DFT results

We ran PET-OMat-S (machine-learned potential) on Al$_2$CoIr$_2$ [I4/mmm] (remark: without LO-TO splitting) and found that its maximum zone-center phonon frequency (no LO-TO splitting) is 384 1/cm.